Simulation summary

Hf4PdGa in P4/mcc; r2SCAN; mean Bader basin volume V_Bader of Hf: 18.7 Å^3; mean Bader basin volume V_Bader of Pd: 21.6 Å^3; mean Bader basin volume V_Bader of Ga: 21.1 Å^3
lithium tin fluoride (Li₂SnF₆) in No. 136; r2SCAN; mean Bader basin volume V_Bader of Li: 3.0 Å^3; mean Bader basin volume V_Bader of Sn: 9.2 Å^3; mean Bader basin volume V_Bader of F: 14.2 Å^3
CuInTe2 in Pmn21; r2SCAN+rVV10; mean Bader basin volume V_Bader of Cu: 17.2 Å^3; mean Bader basin volume V_Bader of In: 25.1 Å^3; mean Bader basin volume V_Bader of Te: 38.7 Å^3
lithium manganese tin selenide (Li₄MnSn₂Se₇) in No. 9; r2SCAN+rVV10; mean Bader basin volume V_Bader of Li: 3.8 Å^3; mean Bader basin volume V_Bader of Mn: 15.5 Å^3; mean Bader basin volume V_Bader of Sn: 21.1 Å^3; mean Bader basin volume V_Bader of Se: 39.9 Å^3
calcium lanthanum magnesium nitride (Ca₂LaMgN) in No. 123; r2SCAN+rVV10; mean Bader basin volume V_Bader of Ca: 16.5 Å^3; mean Bader basin volume V_Bader of La: 29.6 Å^3; mean Bader basin volume V_Bader of Mg: 47.5 Å^3; mean Bader basin volume V_Bader of N: 19.9 Å^3
LaPd6Sn4 in P-6m2; r2SCAN; mean Bader basin volume V_Bader of La: 22.8 Å^3; mean Bader basin volume V_Bader of Pd: 19.4 Å^3; mean Bader basin volume V_Bader of Sn: 18.9 Å^3
ordered Li₂Ge₀.₅Si₀.₅VO₅ in No. 115; r2SCAN+U; mean Bader basin volume V_Bader of Li: 3.1 Å^3; mean Bader basin volume V_Bader of Ge: 7.5 Å^3; mean Bader basin volume V_Bader of V: 7.5 Å^3; mean Bader basin volume V_Bader of Si: 2.8 Å^3; mean Bader basin volume V_Bader of O: 14.7 Å^3
barium osmium oxide (Ba₁₁Os₄O₂₄) in No. 88; r2SCAN; mean Bader basin volume V_Bader of Ba: 22.9 Å^3; mean Bader basin volume V_Bader of Os: 9.7 Å^3; mean Bader basin volume V_Bader of O: 14.0 Å^3
Sn2GeTe3 in Pm; r2SCAN+rVV10; mean Bader basin volume V_Bader of Sn: 25.6 Å^3; mean Bader basin volume V_Bader of Ge: 22.7 Å^3; mean Bader basin volume V_Bader of Te: 36.7 Å^3
Rb₂Al₂O(PO₄)₂ in No. 2; r2SCAN; mean Bader basin volume V_Bader of Rb: 27.7 Å^3; mean Bader basin volume V_Bader of Al: 3.5 Å^3; mean Bader basin volume V_Bader of P: 2.8 Å^3; mean Bader basin volume V_Bader of O: 18.2 Å^3
CeZnAsN in No. 166; r2SCAN; mean Bader basin volume V_Bader of Ce: 18.1 Å^3; mean Bader basin volume V_Bader of Zn: 14.1 Å^3; mean Bader basin volume V_Bader of As: 25.7 Å^3; mean Bader basin volume V_Bader of N: 14.9 Å^3
Nb₃Sb₂S₆ in No. 193; r2SCAN; mean Bader basin volume V_Bader of Nb: 12.9 Å^3; mean Bader basin volume V_Bader of Sb: 34.6 Å^3; mean Bader basin volume V_Bader of S: 22.8 Å^3
manganese nickel germanide (MnNi₆Ge) in No. 123; r2SCAN; mean Bader basin volume V_Bader of Mn: 10.0 Å^3; mean Bader basin volume V_Bader of Ni: 11.1 Å^3; mean Bader basin volume V_Bader of Ge: 12.5 Å^3
ordered AlSb₀.₅As₀.₅ in No. 122; r2SCAN+rVV10; mean Bader basin volume V_Bader of Al: 8.6 Å^3; mean Bader basin volume V_Bader of Sb: 46.2 Å^3; mean Bader basin volume V_Bader of As: 39.5 Å^3
lanthanum vanadium selenide (LaVSe₄) in No. 2; r2SCAN+rVV10; mean Bader basin volume V_Bader of La: 22.3 Å^3; mean Bader basin volume V_Bader of V: 10.5 Å^3; mean Bader basin volume V_Bader of Se: 35.3 Å^3
SiBiP in Cc; r2SCAN+rVV10; mean Bader basin volume V_Bader of Si: 12.6 Å^3; mean Bader basin volume V_Bader of Bi: 33.6 Å^3; mean Bader basin volume V_Bader of P: 28.4 Å^3
intermetallic Y₂Ru₃Ga in No. 166; r2SCAN; mean Bader basin volume V_Bader of Y: 14.8 Å^3; mean Bader basin volume V_Bader of Ru: 20.6 Å^3; mean Bader basin volume V_Bader of Ga: 15.9 Å^3
TlSrO2Cl in P21/m; r2SCAN; mean Bader basin volume V_Bader of Tl: 20.8 Å^3; mean Bader basin volume V_Bader of Sr: 18.4 Å^3; mean Bader basin volume V_Bader of Cl: 36.0 Å^3; mean Bader basin volume V_Bader of O: 17.1 Å^3
Hf6PtAu in Pm-3; r2SCAN; mean Bader basin volume V_Bader of Hf: 17.0 Å^3; mean Bader basin volume V_Bader of Pt: 28.7 Å^3; mean Bader basin volume V_Bader of Au: 27.7 Å^3
palladium platinum selenide (Pd₂PtSe₆) in No. 12; r2SCAN+rVV10; mean Bader basin volume V_Bader of Pd: 15.4 Å^3; mean Bader basin volume V_Bader of Pt: 17.5 Å^3; mean Bader basin volume V_Bader of Se: 25.4 Å^3
Pd3InBi2 in Cmcm; r2SCAN; mean Bader basin volume V_Bader of Pd: 20.0 Å^3; mean Bader basin volume V_Bader of In: 20.0 Å^3; mean Bader basin volume V_Bader of Bi: 25.1 Å^3
silver zinc gallium fluoride (AgZnGaF₆) in No. 163; r2SCAN; mean Bader basin volume V_Bader of Ag: 20.4 Å^3; mean Bader basin volume V_Bader of Zn: 8.8 Å^3; mean Bader basin volume V_Bader of Ga: 6.5 Å^3; mean Bader basin volume V_Bader of F: 14.4 Å^3
intermetallic Mg₄In₂Ga₅ in No. 10; r2SCAN; mean Bader basin volume V_Bader of Mg: 6.7 Å^3; mean Bader basin volume V_Bader of In: 29.6 Å^3; mean Bader basin volume V_Bader of Ga: 26.7 Å^3
Ta2Pd9Cu in P4/mmm; r2SCAN; mean Bader basin volume V_Bader of Ta: 12.8 Å^3; mean Bader basin volume V_Bader of Pd: 15.7 Å^3; mean Bader basin volume V_Bader of Cu: 12.0 Å^3
barium magnesium thorium sulfide (Ba₂MgThS₅) in No. 36; r2SCAN+rVV10; mean Bader basin volume V_Bader of Ba: 26.2 Å^3; mean Bader basin volume V_Bader of Mg: 6.3 Å^3; mean Bader basin volume V_Bader of Th: 21.0 Å^3; mean Bader basin volume V_Bader of S: 32.3 Å^3
lanthanum aluminum silicide (La₃Al₂Si₄) in No. 12; r2SCAN; mean Bader basin volume V_Bader of La: 23.4 Å^3; mean Bader basin volume V_Bader of Al: 13.0 Å^3; mean Bader basin volume V_Bader of Si: 26.8 Å^3
intermetallic Ca₅Mg₂Ga in No. 55; r2SCAN; mean Bader basin volume V_Bader of Ca: 19.2 Å^3; mean Bader basin volume V_Bader of Mg: 53.7 Å^3; mean Bader basin volume V_Bader of Ga: 54.3 Å^3
intermetallic SrZn₁₁Ga in No. 12; r2SCAN; mean Bader basin volume V_Bader of Sr: 17.9 Å^3; mean Bader basin volume V_Bader of Zn: 15.7 Å^3; mean Bader basin volume V_Bader of Ga: 17.3 Å^3
Ba2AuGeSi2 in Fmmm; r2SCAN; mean Bader basin volume V_Bader of Ba: 27.6 Å^3; mean Bader basin volume V_Bader of Au: 30.1 Å^3; mean Bader basin volume V_Bader of Ge: 27.1 Å^3; mean Bader basin volume V_Bader of Si: 24.1 Å^3
copper gold silicide (CuAu₁₄Si) in No. 38; r2SCAN; mean Bader basin volume V_Bader of Cu: 11.5 Å^3; mean Bader basin volume V_Bader of Au: 18.1 Å^3; mean Bader basin volume V_Bader of Si: 10.6 Å^3
intermetallic La₅Pd₅Zn₂ in No. 12; r2SCAN; mean Bader basin volume V_Bader of La: 23.4 Å^3; mean Bader basin volume V_Bader of Pd: 27.2 Å^3; mean Bader basin volume V_Bader of Zn: 18.6 Å^3
rubidium calcium cadmium arsenide (Rb₂CaCdAs₂) in No. 115; r2SCAN+rVV10; mean Bader basin volume V_Bader of Rb: 30.7 Å^3; mean Bader basin volume V_Bader of Ca: 14.5 Å^3; mean Bader basin volume V_Bader of Cd: 24.7 Å^3; mean Bader basin volume V_Bader of As: 42.3 Å^3